Ti$_2$N$_2$O (Cmc2$_1$, No. 36) | B3LYP | computed E$_g$: 3.47 eV
CoSr$_3$O$_4$F (I4/mcm, No. 140) | PBE+U | largest atomic spin magnetic moment: 2.950 μB
PtHfGe$_2$ (Pmn2$_1$, No. 31) | PBEsol (remark: doubtful: it includes the strain energy of another functional's geometry) | formation energy from the elements: -0.54 eV atom⁻¹
NbS$_2$, 2D sheet | WC | average DOS within approximately ±0.2 eV of the Fermi level: 0.620 states/eV per atom
AlGa3P4 (P-43m) | PBEsol (remark: without LO-TO splitting) | highest Γ-point phonon frequency: 430 cm^-1
Sc2Al2C2Ge (R3m) | PBEsol | formation energy from the elements: 0.06 eV atom⁻¹
AlBNP (P3m1), -3% biaxial strain in the (0001) plane | PBE | electron effective mass: 0.42 m_e
Mo$_3$Ti (Cmmm, No. 65) | PBE | D$_{calc}$: 8.775 g/cm3 | mean nearest-neighbour (NN) spacing: 2.717 Å | lattice constant a: 3.161 Å | lattice parameter b: 4.529 Å | lattice constant c: 8.876 Å | average Ti-site bond length (8 nearest neighbors): 2.750 Å
NaSb2 (Fd-3m) | PBEsol+D3(BJ) (remark: doubtful) | average DOS within approximately ±0.2 eV of the Fermi level: 0.323 states/eV per atom
NbSi3C2Ge2 (Amm2) | GFN1-xTB (tight binding) (remark: doubtful: it relaxed to a cell whose proportions differ from the given one's by over 8%) | computed E$_g$: 0.00 eV
Ta$_2$AsP (Imm2, No. 44), [010] axis strained uniaxially by +3% | MACE-MPA-0 (machine-learned potential) | lowest optical phonon frequency at Γ (imaginary shown as negative): 102.8 cm^-1
W$_3$S$_5$Se, 2D sheet, +0.75% uniaxial strain along the shortest lattice vector | PBE | electron effective mass: 0.30 m_e
GeSi$_7$ (Pm, No. 6), [001] axis strained uniaxially by +2.4% | Tersoff (force field) | lowest optical phonon frequency at Γ (imaginary shown as negative): 136.4 cm^-1
W$_4$S$_5$Se$_3$ (Pm, No. 6), (001) biaxial strain, ε = -1% | PBE+D3(BJ) | atomic volume: 18.0 A^3/atom
Ru3IrCo3 (P3m1), -2% uniaxial strain along [0001] | PBE | atomic volume: 12.7 A^3/atom
WNbS$_2$Se$_2$ (P3m1, No. 156) | GFN1-xTB (tight binding) | atomic volume: 17.3 A^3/atom